r2SCAN predicts that wolframite-type scandium niobate [P2/c, monoclinic] has a total magnetic moment per atom of 0.00 μ_B/atom.

r2SCAN predicts that rhombohedral strontium copper silicide (Sr2CuSi) [R3m, rhombohedral] has a total magnetic moment per atom of 0.00 μ_B/atom.

r2SCAN+rVV10 predicts that tetragonal zinc indium telluride (Zn5In2Te8) [I-4m2, tetragonal] has a total magnetic moment per atom of 0.00 μ_B/atom.

r2SCAN gives rocksalt manganese telluride a total magnetic moment per atom of 0.00 μ_B/atom.

r2SCAN+rVV10 predicts that AgIn3As2S2 [P-4m2] has a total magnetic moment per atom of 0.00 μ_B/atom.

r2SCAN+rVV10 predicts that rhombohedral ordered PbTe0.5S0.5 [R-3m, rhombohedral] has a total magnetic moment per atom of 0.00 μ_B/atom.

r2SCAN predicts that orthorhombic molybdenum cobalt silicide (MoCoSi) [Pnma, orthorhombic] has a total magnetic moment per atom of 0.30 μ_B/atom.

r2SCAN+rVV10 predicts that trigonal ordered ZnSe0.2S0.8 [P3m1, trigonal] has a total magnetic moment per atom of 0.00 μ_B/atom.